Computed values

GW (G0W0 from r2SCAN) run on MnAl₂Se₃S (P1, No. 1) finished: calculated minimum direct energy gap = 4.12 eV, calculated band gap with SOC = 4.07 eV, quasi-particle pole strength at the valence band top = 0.77, QP renormalization factor Z_CBM = 0.76